Compound, Space group, System, Theory, Remark, Result
amorphous InGaZnO_x (In/Ga/Zn molar ratio 10/1/1), -, "In atom (bonded to 5 O; 3.43 Å from the defect) at an O vacancy (charge +2; the missing O was bonded to 2 In and 1 Zn; nearest metals Zn at 1.7 Å, In at 2.5 Å, In at 2.6 Å, In at 3.4 Å and In at 3.5 Å)", HSE06 on r2SCAN geometries, "such values missed their lab check, which had only other elements; a learned potential made the glass", ¹¹⁵In NMR quadrupolar coupling parameter C_Q 219 MHz
amorphous InGaZnO_x (In/Ga/Zn molar ratio 1/3/2), -, "Ga atom (bonded to 4 O; 3.86 Å from the defect) at interstitial H (charge -1; as H on metal; nearest metals Zn at 1.7 Å, Zn at 1.7 Å, Ga at 2.6 Å, Ga at 3.0 Å and Zn at 3.6 Å)", r2SCAN, "not checked against measurements; a learned potential made the glass; usually not the lowest form at this charge; without the cell's charged background, about 0.2 eV higher per unit of positive charge; with the core hole its sign may differ", initial-state chemical shift of the Ga 1s binding energy from its mean in the defect-free film 0.18 eV; defect-induced initial-state shift in the Ga 1s binding energy of the same atom -0.03 eV
bare (001) surface of C54-TiSi₂, -, "Ti atom (bonded to 4 O, and to 2 Si of the surface) of intact adsorbed Ti(OiPr)4, areal coverage of 0.64 per square nanometer", PBEsol ΔSCF on r2SCAN+rVV10 geometries, "its lab check passed, but had no case like this; the thin slab distorts; the surface is metastable, as it has a lower form; less sure for a transition metal in a compound", binding energy offset of the titanium 2p3/2 photoemission peak from the substrate's own peak 1.87 eV
amorphous In-Zn oxide (In:Zn = 1:2), -, "In atom (neighbours O at 2.14, 2.16, 2.20, 2.23 and 2.25 Å; H at 1.90 Å; nearest metal Zn at 3.00 Å; 1.9 Å from the defect) at an O vacancy holding one H (charge +1; as H on metal; the missing O was bonded to 2 In and 2 Zn; nearest metals Zn at 1.9 Å, In at 2.0 Å, Zn at 2.3 Å, In at 2.4 Å and Zn at 3.3 Å)", r2SCAN ΔSCF, "not checked against measurements; a learned potential made the glass; without the cell's charged background, about 0.2 eV higher per unit of positive charge", core-electron binding energy shift ΔCEBE of In 3d from the In mean in the defect-free film -0.36 eV
ZrCl₄ adsorbed at the bare (110) facet of RuO₂, -, "coverage 0.85 × 10¹⁴ cm⁻², molecular state", vdW-DF2, "the same calculation in r2SCAN+rVV10 missed its lab check; partly dissociated, with a bond stretched by over 18%", adsorption energy (negative if bound) -2.43 eV
N adatom on clean Re(0001), -, surface concentration 0.95E14 cm-2, r2SCAN+rVV10, this method missed its lab check, adsorption energy (negative if bound) -6.49 eV; adsorption energy using one-half the total energy of free N₂ as the zero -1.69 eV
the reaction CH2CHCH2O* → CH2CHCHO* + H* on Ni(111), -, -, r2SCAN+rVV10//rev-vdW-DF2, the same calculation in rev-vdW-DF2 missed its lab check, activation energy (Ea) relative to the adsorbed reactant state 0.57 eV
clean β-Si₃N₄(0001) surface, -, "O atom (bonded to C, and to Si of the surface; one of 2 alike) of intact adsorbed CO2, areal coverage of 0.67 per square nanometer", r2SCAN on r2SCAN+rVV10 geometries, "the surface is metastable, as it has a lower form", "Q_Bader of O (ground state) -1.28 e; Bader charge on O in the core-hole state, including the charge of the hole -0.74 e; core-hole-induced increase in the adsorbate's Bader electron count (overestimates CT) 0.43; range of initial-state O 1s core-level shifts among like atoms (max − min) 0.08 eV"
clean anatase TiO₂(101), -, "reaction ZrCl4 → ZrCl3* + Cl* (dissociative adsorption), 1.16 nm² supercell", r2SCAN+rVV10, -, "calculated E_gap (thin slab, incl. surface states, before reaction) 2.89 eV; calculated thin-slab band gap with surface states for the activated complex 2.58 eV; calculated band gap of the thin slab with adsorbed products (surface states included) 2.53 eV"
antimony-doped Si₃Ge (P-4m2) containing 3.8×10²⁰ cm⁻³ of substitutional Sb_Si (1.04% of that sublattice), -, "ordered alloy, periodic neutral dopants, 2Si+2Ge neighbor site, undoped r2SCAN lattice parameters, site sym. mm2, w/o SOC", HSE06 on r2SCAN geometries, not checked against measurements, calculated undoped band-gap energy Eg0 0.905 eV
CH2CH2OH adsorbed on Mo(110) precovered with 1.8 CH2CHCHCH2 per nm², -, 1.12 nm² cell, rev-vdW-DF2, the layer has a lower arrangement that the search missed, "d_min(C–Mo), adsorbate C to surface Mo 2.32 Å; d_min(H–Mo), adsorbate H to surface Mo 2.15 Å; d_min(O–Mo), adsorbate O to surface Mo 2.34 Å; largest C-H bond length inside the adsorbate 1.13 Å; C-C bond length of the adsorbed species 1.50 Å; C–O bond distance in the adsorbate 1.50 Å"
aqueous equilibrium [Ce(C6H4O2)2(H2O)4]⁻ ⇌ [Ce(C6H4O2)2(OH)(H2O)]²⁻ + 2 H2O + H⁺, -, "ligand, in any protonation state: catecholate", r2SCAN-D4/SMD//B3LYP-D4 with no outer waters and a literature proton hydration energy, "the same calculation in ωB97M-V/SMD missed its lab check; the method's mean absolute error on like measurements is 4.0 log units; Ce's f orbital was held fixed, which can move it by several kJ/mol", pK_a at 25 °C 12.9
4H-carborundum, "P6₃mc, #186", "substitutional sodium on the carbon site (Na_C), 4H polytype, C(h) site, +2 charge state, 1 unpaired electron, off-site Na akin to an interstitial adjacent to a vacancy, 1×10^20 cm⁻³ defects, no phonon–carrier scattering, directional average", PBEsol (partly with r2SCAN force constants) + T-matrix and Boltzmann transport, "the same calculation in r2SCAN missed its lab check on dopants that give free carriers; the defect's scattering is probably a little low; leaves out scattering by the defect's spin or reorientation; may not be converged in the phonon mesh; from a small supercell, whose images affect the defect strongly; rough, as a distortion around the defect is nearly unstable; sensitive to a small gap between the defect's levels", κL reduction at 300 K 69 %; increase in thermal resistivity at 300 K 5.2 m K/kW
rutile tin(IV) oxide, -, "substitutional gold on the tin site (Au_Sn), N↑ − N↓ equivalent to 1 μB at q = 0 and 2 μB at q = -1", HSE06 + one-dimensional multiphonon theory, "the spin is unsure; depends on where the coupling is taken; such values missed their lab check badly, and real capture can be far faster", "direct nonradiative multiphonon electron capture cross section at T = 300 K, initial charge state 0 6.6e-18 cm²; direct nonradiative multiphonon electron capture cross section at T = 150 K, initial charge state 0 2.1e-18 cm²; direct nonradiative multiphonon electron capture cross section at T = 450 K, initial charge state 0 1.4e-17 cm²; direct multiphonon electron capture coefficient at 300 K for the defect in charge state 0 1.6e-10 cm³/s; apparent activation energy for thermally activated electron capture, from σn(T) near 300 K, capture at charge 0 0.05 eV"
Ta in place of Ti at the coincidence-lattice heterointerface of C54 TiSi₂(001) and Si-terminated 3C-SiC(111), -, "on Ti site 1.0 Å from the interface plane, solute coverage 1 atom/0.59 nm², coincidence of 3:7 surface cells, twist angle 10.7°, in-plane strain in SiC of 1.6% and 1%, axes ordered a < b < c", r2SCAN, "not checked against measurements; an idealized interface, with no sites tried inside the SiC", E_seg relative to a substitutional site in bulk TiSi₂ (negative if bound) 0.59 eV
individual In adatom on the (2×1) reconstruction of Ge(100) with all dimer atoms singly H-terminated, -, -, transition-state theory on r2SCAN+rVV10, this method missed its lab check on barriers; may depend on the cell and k-mesh, adatom hop rate per path along the second-easiest diffusion direction at 25 °C 1.9e+06 s⁻¹; adatom hop rate per path along the second-easiest diffusion direction at 100 °C 2.6e+07 s⁻¹; adatom hop rate per path along the second-easiest diffusion direction at 250 °C 5e+08 s⁻¹; adatom hop rate per path along the second-easiest diffusion direction at 400 °C 2.6e+09 s⁻¹
zinc-doped GaAlAs₂ (P-4m2) containing 6.8×10²⁰ cm⁻³ of substitutional Zn_Ga (6.25% of that sublattice), -, "periodically doped ordered alloy, neutral impurities, r2SCAN cell parameters from before doping, excluding SOC", LAK on r2SCAN geometries, not checked against measurements, valence band maximum relative to the Fermi level 0.179 eV; energy difference between the conduction band edge and the Fermi level (Ec − EF) 1.967 eV
HF₂⁻-mediated cleavage of the Si-O bond of Si(OH)F₂-OH in water, -, "1 M etchant, 3 more waters treated explicitly, associative channel", DLPNO-CCSD(T)/CBS//B3LYP-D4 plus ωB97M-V/SMD solvation, this method missed its lab check; the change with temperature is unreliable, lg(k/s⁻¹) per bond from Eyring theory at 80 °C and c(etchant) = 1 mol/L 7.3
amorphous In-Ga-Zn oxide (In:Ga:Zn = 5:1:6), -, "In atom (bonded to 5 O; to 6 O without the defect; 2.18 Å from the defect) at an O vacancy (charge +2; the missing O was bonded to 2 In and 2 Zn; nearest metals Zn at 2.1 Å, In at 2.2 Å, In at 2.6 Å, Zn at 2.8 Å and Zn at 3.1 Å)", HSE06 on r2SCAN geometries, "such values missed their lab check, which had only other elements; a learned potential made the glass", ¹¹⁵In NMR quadrupolar coupling parameter C_Q 101 MHz
"GaN (wurtzite), Li content 8.33% and Ta content 8.33% of cation sites", -, "zero external stress, single Ga₄₀Li₄Ta₄N₄₈ SQS cell, lowest-lying free (unconstrained) switching path found, 48-f.u. cell", HSE06 on r2SCAN+rVV10 geometries, -, calculated band gap (at the transition state) 2.3 eV
"hydroxylated monoclinic HfO2(001), with 7.6 bridging OH per nm²", -, "Cl atom (in CH3AlCl; bonded to Al, and to Hf of the surface; accepting an H bond from O) of the adsorbed product of the step O-H* + AlMe2Cl → O-AlMeCl* + CH4, coverage 0.95 per nm²", r2SCAN ΔSCF on r2SCAN+rVV10 geometries, "its lab check passed, but had no case like this; the product may have lower forms", binding energy Eb of the chlorine 2p3/2 level with respect to the vacuum level of the surface without adsorbates (calibrated to one measured line) 203.63 eV
"HCHO(ads) → HCO(ads) + H(ads) on Ru(0001) with 1.3 nm⁻² of preadsorbed 1,5-cyclooctadiene", -, "1.59 nm² cell, cod: 1,5-cyclooctadiene", RPBE//rev-vdW-DF2, the clean surface's cell may differ in width, "change in apparent activation energy relative to the clean surface, both measured from the gas phase 0.08 eV"
interstitial O near the Al₂O₃–In₀.₅Ga₀.₅As(001) interface (As-terminated In₀.₅Ga₀.₅As), -, "0.4 Å into the In0.5Ga0.5As from interface 1, the upper As-terminated (001) face of In0.5Ga0.5As against Al2O3, bonded to 3 Al at charge 0, bonded to 3 Al at charge -2", HSE06, one site in one model; the defect moves or rebonds away from this site; its depth differs with its charge, "net spin polarization N↑ − N↓ in charge state -1 1 Bohr magnetons; minimum bond length at the O atom (O–Al bond), charge state -1 1.745 Å; partial charge of the oxygen atom from intrinsic atomic orbitals, charge state -1 -0.90 e; maximum on-site spin moment from Hirshfeld partitioning, on As, charge state -1 0.68 Bohr magnetons"
aqueous [Ir(C2H3O2)(H2O)5]²⁺, -, "octahedral, singlet, ligand bound by 1 carboxyl O; ligand, in any protonation state: acetate", ωB97M-V/SMD//B3LYP-D4 with no outer waters, -, HOMO energy -10.072 eV; ε_LUMO (orbital may be diffuse) 0.348 eV; ΔG_solv (implicit solvent) -939.8 kJ/mol; dipole moment about the center of mass 8.83 D